- TiB₂ in P6/mmm, diffusion of interstitial Ni: PBEsol on r2SCAN geometries (remark: not checked against measurements; may not be converged with the cell's size) solution energy at the highest saddle (against bulk Ni) 7.31 eV
- Ti in P6₃/mmc, diffusion of interstitial Mn: PBEsol on r2SCAN geometries (remark: not checked against measurements) solution energy at the highest saddle (against bulk Mn) 1.35 eV
- Ta in P4₂/mnm, diffusion of interstitial Co: DFT-r2SCAN (remark: not checked against measurements) solution energy at the highest saddle (against bulk Co) 2.62 eV
- MoSi₂ in I4/mmm, diffusion of interstitial Cu: DFT-r2SCAN (remark: not checked against measurements; may not be converged with the cell's size) solution energy at the highest saddle (against bulk Cu) 6.49 eV
- WSi₂ in I4/mmm, diffusion of interstitial Co: RPBE on r2SCAN geometries (remark: not checked against measurements; may not be converged with the cell's size) solution energy at the highest saddle (against bulk Co) 5.66 eV
- ZrB2 in P6/mmm, Mo migration by the interstitial mechanism: DFT-r2SCAN (remark: not checked against measurements; may not be converged with the cell's size) solution energy at the highest saddle (against bulk Mo) 13.83 eV